DFT results

Calculations on CH2CHCH on δ-Ni2Si(100) in the b < a < c setting, Ni-terminated, precovered with SiCl (8.6 nm⁻²) (slab area 1.05 × 10⁻¹⁴ cm² per cell) with rev-vdW-DF2 (remark: the surface itself rearranges; the layer rearranges into a higher form than its reference, and a lower one may exist; the layer has a lower arrangement that the search missed) yield a shortest adsorbate-to-substrate C–Si bond distance of 1.89 Å, a shortest adsorbate-to-substrate C–Ni bond distance of 1.99 Å, a largest C-H bond length inside the adsorbate of 1.10 Å and a r_max(C–C), adsorbate-internal bonds of 1.48 Å.

With rev-vdW-DF2, we obtain for SiH2I on Si-terminated C54 TiSi2(111) with preadsorbed C6H6 (1.7 nm⁻²) (slab area 1.82 × 10⁻¹⁴ cm² per cell) (remark: this method missed its lab check on clean surfaces; the clean surface's cell may differ in width) a ΔΔE_ads vs. clean surface (positive = weaker binding) of -0.15 eV.

With ωB97M-V/SMD//B3LYP-D4, we obtain for Si-Br bond cleavage in Si(SiH3)3-Br (cluster model of halogen-etched Si) by aqueous HF2⁻ (associative pathway, 2 additional explicit waters, etchant concentration 1 mol/L) (remark: this method missed its lab check) a G_rel of the reactant complex (RC) at 25 °C, with the infinitely separated reactants set to zero of 11.0 kJ/mol, a Gibbs energy of the addition intermediate at 25 °C measured from the isolated reactants of -22.5 kJ/mol and a ΔG(separated reactants → product complex) at 25 °C of -34.5 kJ/mol.

With HSE, we obtain for a Si vacancy near the interface of HfO2/SiO2 on Si0.75Ge0.25(001) strained to Si (4.5 Å into the Si0.75Ge0.25 from interface 4, the lower (001) face of Si0.75Ge0.25 against SiO2, at a site bonded to 1 Ge + 3 Si) (remark: one site in one model; includes a wider rearrangement of the stack; not converged with the cell's size; this method missed its lab check) a thermodynamic charge transition level ε(0/-1) referenced to the Si0.75Ge0.25 valence band maximum of 0.34 eV, a thermodynamic transition level (0/-1), energy below the conduction band edge of Si0.75Ge0.25 of 0.58 eV, a (0/-1) charge transition level above the VBM of amorphous HfO2 of 3.83 eV, a depth of the (0/-1) defect level below the conduction band edge of amorphous HfO2 of 1.73 eV, a (0/-1) charge transition level above the VBM of amorphous SiO2 of 4.39 eV and a depth of the (0/-1) defect level below the conduction band edge of amorphous SiO2 of 3.08 eV.

Calculations on a silicon-for-lanthanum substitution neighboring a nitrogen-for-oxygen substitution (Si_La–N_O) in hexagonal lanthanum(III) oxide (charge -1, spin 1/2, on the O site with 4 La at a mean 2.39 Å, about C1 symmetry, nucleus: La with 7 O at 2.41 to 2.94 Å, with the most spin) with DD-PBE0 on HSE06 geometries (remark: this charge is never the stable one; the cell is far too small for this state; the isotropic part lacks core polarization) yield a ¹³⁹La isotropic hyperfine coupling constant of 35.5 MHz and an axial component T of the ¹³⁹La A-tensor (A∥ = a_iso + 2T) of 11.2 MHz.

Calculations on Ru(CH2C(CH)CH2)* on Al/Ru-terminated RuAl(110) with rev-vdW-DF2 yield a net atoms-in-molecules (AIM) charge of the adsorbate of -1.17 e, a ΔΦ_ads at an area of 1.01 nm² per adsorbate of -0.60 eV and a highest harmonic vibrational frequency of the adsorbate of 3089 cm-1.

Calculations on the etch step (*O)SiF3 + *Si-F → *O-*Si + SiF4(g) (SiF4 leaving, with a neighbour's F; once the site has reacted with 2 HF) on amorphous SiO2 with 4.1 × 10¹⁴ F atoms/cm² (at the Si atom initially coordinated to three F at 1.56, 1.57 and 1.57 Å and one O at 1.60 Å, breaking the 1.60 Å bond, 1.45 nm² supercell) with transition-state theory on HSE06-D3(BJ)//r2SCAN+rVV10 (remark: r2SCAN+rVV10 missed its lab check on barriers; one patch of a glass that a learned potential made; one site of one small amorphous model; the surface is metastable, as it has a lower form) yield a decadic logarithm of the rate coefficient in s⁻¹ for passage over the barrier at 25 °C of -48.1, a decadic logarithm of the rate coefficient in s⁻¹ for passage over the barrier at 250 °C of -22.6 and a decadic logarithm of the rate coefficient in s⁻¹ for passage over the barrier at 600 °C of -9.1.

Calculations on Re dissolved in tungsten disilicide (I4/mmm) (rich limits from the elemental reference phases or the onset of spontaneous vacancy formation, neglecting secondary compound phases) with RPBE on r2SCAN geometries (remark: the same calculation in r2SCAN missed its lab check; may not be converged with the cell's size; this route is in doubt) yield an equilibrium E_a for W-vacancy-assisted diffusion from the ground-state site, W-rich of 9.25 eV and an equilibrium activation energy for diffusion by the W vacancy mechanism, relative to its most stable site (Si-rich limit) of 8.34 eV.

With RPBE//rev-vdW-DF2, we obtain for the reaction Ir(MeCp)(chd)* → Ir(cyclo[CH2CHCHCHCHCH])(MeCp)* + H* on Ir(211) precovered with 7.7 O per nm² (1.82 nm² cell, chd: 1,3-cyclohexadiene) (remark: the barrier may be far too high, as the path may not begin at the reactant's lowest pose; it binds differently on the clean surface; the clean surface's value is doubtful) a transition-state destabilisation relative to the clean surface, both energies referenced to the gas (positive = less stable) of 4.39 eV.

Calculations on C_O point defect close to the interface of amorphous Al2O3 on amorphous In3GaZn2O8 (in the amorphous Al2O3, 0.3 Å away from interface 1) with TASK (remark: one site in one model; a metastable level in HSE06; includes a wider rearrangement of the stack; the same calculation in HSE06 missed its lab check) yield a (+3/+2) charge transition level above the VBM of amorphous In3GaZn2O8 of 0.96 eV, a (+1/0) charge transition level above the VBM of amorphous In3GaZn2O8 of 1.66 eV and a (0/-1) charge transition level above the VBM of amorphous In3GaZn2O8 of 1.64 eV.

With r2SCAN+rVV10, we obtain for a Cl atom (bonded to Hf, and to Si of the surface; one of 2 alike) of intact adsorbed HfCl4 on adsorbate-free 4H-SiC(11-20) surface (adsorbate coverage of 0.93 per nm²) a Cl–Hf bond length of 2.59 Å, a Cl(adsorbate)-Si(surface) bond distance of 2.21 Å and a height along the surface normal, measured from the adsorbate-free slab's topmost heavy atom of 2.0 Å.

With rev-vdW-DF2, we obtain for the band of the O-H stretch of hydrogen-bonded OH bonded to Ga and In (one mode per cell) at the reacting site before the step O-H* + O-AlCl2* → (O)2AlCl* + HCl (earlier: AlCl3 monomer binds at O-H and loses Cl as HCl) on amorphous InGaZnO4 with 6.9 OH per nm² (1.2 nm² cell) (remark: not checked against measurements; one small patch, and a learned potential made the glass; other bonds also changed, which the equation doesn't show) a surface-normal component of the infrared intensity per cell of 12 km/mol.